ScNi₂Zn (space group P4/mmm), (110) surface plane, 4.4 Å thick layer / PBEsol+DMFT / largest local d moment surviving at long times in the paramagnet 0.048 μB / largest instantaneous d-shell magnetic moment 0.963 μB / effective mass enhancement 1.150
BiSbO4 (space group I41/a) / GGA-PBEsol / average electronic part of the relative permittivity 6.076 / directionally averaged long-wavelength refractive index 2.465 / signed birefringence (n_ε − n_ω) -0.030
Hf₂ZrSiC₄ (space group P3m1), (11-20) surface plane, 7.0 Å thick layer / GGA-PBEsol / surface energy γ 1.82 J/m^2
RbGd₂CuS₄ (space group Cmcm) / DD-PBE0 / theoretical maximum bandgap in the neighbourhood of the Fermi energy 1.643 eV / theoretical gap between the highest occupied and lowest unoccupied levels 1.643 eV / largest on-site spin moment 6.832 μB
YNi₂Zn (space group Pmma), (001) surface plane, 13.0 Å thick layer / r²SCAN / theoretical E_g 0.00 eV
Na₂ScCrSe₄ (space group P2/m) / r2SCAN+rVV10 / largest on-site spin moment 3.088 μB
AlGa₃N₂PSb (space group Imm2) / r²SCAN / density of states within about 0.4 eV of the Fermi energy 0.132 states/eV per atom / mixing energy relative to Ga₄N₂PSb and Al₄N₂PSb in the Amm2 structure 5.260 meV/atom
CaAlSiH (space group P3m1), (11-20) surface plane, 10.3 Å thick layer / LDA (remark: doubtful: it includes the strain energy of another functional's geometry) / surface energy γ 1.14 J/m^2
Mg₄Pd₂Sn₅ (space group P2/m), Sb atom occupying a Sn lattice site (Sb_Sn) (site 2 of 3), site fraction 1/15 / LDA (remark: doubtful: it includes the strain energy of another functional's geometry) / substitutional energy 0.06 eV
γ-lithium iron dioxide, (001) surface plane, 4.1 Å thick layer / MACE-MPA-0 (machine-learned potential) / surface energy γ 0.79 J/m^2
TaAu₄ (space group I4/mmm) / MS1 / density of states within about 0.4 eV of the Fermi energy 0.451 states/eV per atom
BaVRuO₆ (space group P312), (11-20) surface plane, 5.1 Å thick layer / r²SCAN (remark: not the ground state) / theoretical E_g 1.33 eV